Formula; Symmetry; Case; Functional; Remark; Result
*HCHO → *CH2 + *O on Mo(110) predosed with bromine to 6.2 atoms nm⁻²; -; surface cell area 1.12 nm²; rev-vdW-DF2; not checked against measurements; reaction energy (each species adsorbed separately) -1.79 eV
t-ZrO2 (P42/nmc) doped with N and Cl at 3.12% and 3.12% of the anion positions, respectively; -; Zr32O60N2Cl2 supercell, cell shape and volume relaxed to zero stress; DFT (PBEsol); "the same calculation in r2SCAN+rVV10 missed its lab check; the tetragonal cell is distorted, and is tetragonal only on average; linear only in small fields; functionals disagree widely"; "mean static permittivity (at fixed strain) 86.6; lowest principal static permittivity (at fixed strain) 22.3; middle principal static permittivity (at fixed strain) 61.4; highest principal static permittivity (at fixed strain) 176.1"
Si4O5N2/Si(001) interface; -; "Si atom (bonded to 1 H at 1.50 Å and 3 Si at 2.32 to 2.36 Å; 4.6 Å from the defect's centre; 0.9 Å into the Si from the interface) at interstitial H (charge +1; 1.3 Å into the Si from the interface) in a stack"; hybrid DFT (HSE06); one small model of the interface; intrinsic-atomic-orbital (IAO) charge of Si (ground state) -0.01 e
pristine cobalt (0001) substrate; -; "surface Co atom (bonded to 9 Co, and to W of the adsorbate; 0.1 Å below the adsorbate-free surface's top heavy atom) beside the adsorbed product of the step WF6 → WF5* + F*, at a coverage of 1.19/nm²"; PBEsol ΔSCF on r²SCAN+rVV10 geometries; "its lab check passed, but had no case like this; the product may have lower forms; about the mean of a spin-split line"; core-level Co 2p3/2 binding-energy shift (relative to the substrate's own line) 0.28 eV
solid tungsten formation via WCl5(g) + 5/2 CH3CH2OH(g) → W(s) + 5/2 CH3CHO(g) + 5 HCl(g); -; -; CCSD(T) with measured sublimation enthalpies; -; reaction enthalpy at 298 K 1.72 eV
zincblende ZnTe; -; iron substituting for zinc (Fe_Zn), spin state with total moment 4 μB for defect charge 0 and 3 μB for defect charge -1; hybrid DFT (HSE06); such energies were too low in their lab check; "vertical emission energy if radiative (electron capture at charge 0) 0.28 eV; vertical photoionization energy (electron release from charge -1) 0.56 eV; vertical emission energy if radiative (hole capture at charge -1) 1.68 eV; vertical photoionization energy (hole release from charge 0) 1.96 eV"
N2H4* → NH2NH* + H* on Ru(0001) precovered with 1.3 dmbd nm⁻²; -; 1.59 nm² cell, dmbd: 2,3-dimethylbutadiene; RPBE//rev-vdW-DF2; any barrier to entering the layer is left out; energy of the transition state relative to the gas-phase reactant 0.44 eV
orthorhombic Pmc2₁ MgZnO2 with Sb at 1.3×10²¹ cm⁻³ on 6.25% of Zn sites; -; ordered-alloy crystal, periodically repeated neutral dopant, fixed undoped r2SCAN cell, mirror-only (m) site, no spin–orbit coupling; DFT (r2SCAN); "not checked against measurements; another form is close in energy, and other methods may prefer it"; dopant scattering potential for electrons (rms matrix element times cell volume, between states 0.74 Å⁻¹ apart and 1.26 eV from the band edge) 240 eV Å³
InGaZnO4 in a low-density amorphous state at 5.24 g/cm³; -; "In atom (bonded to 6 O and 1 H; to 5 O without the defect; 2.39 Å from the defect) at an O vacancy with one H 4.2 Å away (charge -1; as H on metal; the missing O was bonded to 2 In and 1 Zn; the metals nearest to the vacant site are In at 1.6 Å, In at 1.8 Å, Zn at 2.2 Å, Zn at 2.6 Å and In at 3.4 Å)"; DFT (r2SCAN); "not checked against measurements; a learned potential made the glass; metals trap two of the electrons, and in HSE06 such forms are almost never as stable as charge +1; without the cell's charged background, about 0.2 eV higher per unit of positive charge; with the core hole its sign may differ"; "initial-state In 1s binding-energy shift (relative to its element's mean in the defect-free film) 0.26 eV; initial-state In 1s binding-energy shift (relative to the same atom without the defect) 0.11 eV"
La/Ta-codoped ZrO2 in the antipolar Pbca phase, 6.25 cation% La and 6.25 cation% Ta; -; epitaxially strained to the (001) plane of the polar phase at -2% biaxial strain, in its own lowest-energy orientation, single Zr28La2Ta2O64 SQS; r²SCAN+rVV10; not checked against measurements; energy relative to the polar Pca21 film -42.4 meV per formula unit
H-decorated Σ27 (115)[1-10] STGB in face-centered cubic Cu; -; interstitial site, solute coverage 3.01 atoms/nm²; LAK + Landauer transport; "the same calculation in r2SCAN missed its lab check on pure metals' clean boundaries; may depend on the cell's size; may not be converged"; "specific resistance added to the clean boundary's 0.111 fΩ m²; specific resistance 0.235 fΩ m²; mean electron reflection probability 20.9 %; Landauer conductance per area 0.8909 ×10¹⁵ S/m²"
GaAs; F-43m, cubic; Si_As at the Ga core of the vacancy-type Frank partial, (111) stacking fault bounded by a 1/3⟨111⟩ partial running along ⟨110⟩, minimum-energy core found, linear defect density 1 per 16.0 Å; DFT (r2SCAN); "this method missed its lab check in Si; includes the potential of a charged line, which depends on the cell"; binding energy to the dislocation (positive if they attract, charge -1) 0.24 eV